First-principles data

crystal	system	theory	remark	result
clean (110) facet of Mo	reaction HfCl4 → HfCl3* + Cl*, slab cell with a surface area of 1.12 nm²	r²SCAN+rVV10	an unconfirmed saddle	Hf–Cl separation at the saddle point for the bond that breaks 3.17 angstrom; lower bound on the imaginary frequency along the reaction coordinate at the transition state 25 1/cm
fluorinated monoclinic HfO2(-111), with 18.3 F per nm²	etch step *HfF4 + HCl(g) → *HfF4-Cl + H (on 1 O) (HCl splitting its H-Cl bond), at a site where one Hf atom starts bonded to O at 1.96, O at 1.98, O at 2.22, F at 2.01, F at 2.05, F at 2.14, F at 2.34 Å, 1.31 nm² cell	r²SCAN+rVV10	the surface is metastable, as it has a lower form	Hf-Cl separation at the saddle point (bond formed in the reaction) 2.58 angstrom; chlorine-hydrogen distance in the transition-state geometry, for the bond that breaks 1.61 angstrom; ω_imag at the TS, lower bound on its absolute value 478 1/cm
(110) face of tungsten with 0.5 monolayer of atomic oxygen in a (2×1) superstructure on threefold-coordinated hollow sites	reaction HfCl4 → HfCl3* + Cl* (dissociative adsorption), lateral cell area of 1.13 nm²	r²SCAN+rVV10	-	transition-state interatomic distance of the Hf–Cl bond broken in the reaction 2.50 angstrom; νi(TS), lower bound 32 1/cm
bare Cu(111)	reaction HfCp2Cl2 → Hf(C5H5)2Cl* + Cl* (HfCp2Cl2 = dichlorobis(cyclopentadienyl)hafnium), 0.88 nm² cell	r²SCAN+rVV10	-	Hf–Cl separation at the saddle point for the bond that breaks 3.32 angstrom; lower bound on the imaginary frequency along the reaction coordinate at the transition state 45 1/cm